Rb₄AgH₅ (R3̄m) was studied in SevenNet-0 (machine-learned potential), where its volume equals 23.2 Å3/atom.

Within DFT-PBEsol, Ta₇Cr (I4/mmm) is found to have a K0 of 210 GPa.